Computed values

crystal  system  method  remark  ⁷¹Ga quadrupole coupling C_Q (eQV_zz/h) [MHz]
InGaZnO$_{4}$ (amorphous, low density, 5.24 g/cm³)  Ga atom (bonded to 4 O; 3.63 Å from the defect) at interstitial H (charge -1; as H on metal; nearest metals In at 1.8 Å, In at 2.8 Å, Ga at 3.0 Å, Zn at 3.2 Å and In at 3.3 Å)  LAK on r²SCAN geometries  such values missed their lab check; a learned potential made the glass; usually not the lowest form at this charge; includes a lasting rearrangement of the glass  -13.8